(210)-oriented CsRuC<sub>3</sub>N<sub>3</sub> surface (Fm-3m, No. 225) by r²SCAN+rVV10 (remark: may be polar) -> surface energy σ 0.95 J/m2
(221)-oriented L12 Ir<sub>3</sub>Zr surface by r²SCAN+rVV10 -> surface energy σ 3.25 J/m2
(001)-oriented alpha-gadolinium pyrosilicate surface by r2SCAN -> surface energy σ 0.90 J/m2
(001)-oriented Pt<sub>5</sub>BiSe<sub>3</sub> surface (Pc, No. 7) by r2SCAN -> surface energy σ 0.63 J/m2
(010)-oriented In<sub>10</sub>CdCo<sub>5</sub> surface (Pm, No. 6) by r2SCAN -> surface energy σ 0.82 J/m2
Ag2CdGeO4 (I-4), (100) surface by r2SCAN (remark: perhaps lowered by a distortion) -> surface energy σ 0.58 J/m2
(302)-oriented Ti<sub>2</sub>Sc<sub>6</sub>O<sub>13</sub> surface (Amm2, No. 38) by LDA -> surface energy σ 1.26 J/m2
B2 MnNi (Pm-3m), (111) surface by r2SCAN -> surface energy σ 2.27 J/m2
(120)-oriented InZnSbTe surface (Pca2<sub>1</sub>, No. 29) by r2SCAN -> surface energy σ 0.32 J/m2
(111)-oriented yttrium oxyfluoride surface (Pbca, No. 61) by r2SCAN (remark: perhaps lowered by a distortion) -> surface energy σ 1.04 J/m2
(001)-oriented Nb<sub>2</sub>TiSe surface (P4/nmm, No. 129) by r2SCAN -> surface energy σ 0.07 J/m2
(11-1)-oriented ScSbTe<sub>3</sub> surface (C2/c, No. 15) by r²SCAN+rVV10 -> surface energy σ 0.29 J/m2
(100)-oriented Sc<sub>4</sub>YO surface (Cmcm, No. 63) by r²SCAN+rVV10 -> surface energy σ 1.20 J/m2
(10-1)-oriented ordered K<sub>0.5</sub>Na<sub>0.5</sub>SbSe<sub>2</sub> surface (P-1, No. 2) by r²SCAN+rVV10 -> surface energy σ 0.27 J/m2
AgGaSiS4 (I-4), (100) surface by r2SCAN -> surface energy σ 0.48 J/m2
(401)-oriented Zr<sub>5</sub>YN<sub>4</sub> surface (C2/m, No. 12) by r2SCAN -> surface energy σ 1.96 J/m2
HgWSe2 (P-6m2), (0001) surface by r²SCAN+rVV10 -> surface energy σ 0.24 J/m2
(11-22)-oriented RuTc<sub>3</sub>Sc<sub>2</sub> surface (P6<sub>3</sub>/mmc, No. 194) by r2SCAN -> surface energy σ 2.40 J/m2
(111)-oriented C<sub>7</sub>H<sub>12</sub> surface (P-1, No. 2) by r²SCAN+rVV10 -> surface energy σ 0.11 J/m2
(111)-oriented Zr<sub>6</sub>ON<sub>2</sub> surface (Pnnm, No. 58) by r2SCAN -> surface energy σ 2.01 J/m2
(0001)-oriented Co<sub>3</sub>Fe<sub>2</sub>W<sub>2</sub>Ti<sub>3</sub>NaAs<sub>6</sub> surface (P3m1, No. 156), no spin by r2SCAN -> surface energy σ 0.56 J/m2
(001)-oriented ordered CdSe<sub>0.5</sub>S<sub>0.5</sub> surface (P-4m2, No. 115) by r2SCAN -> surface energy σ 0.54 J/m2
GdFeNi4 (P6/mmm), (30-31) surface by r2SCAN -> surface energy σ 2.00 J/m2
Nb19Ge5 (Pmmm), (110) surface by r2SCAN -> surface energy σ 2.18 J/m2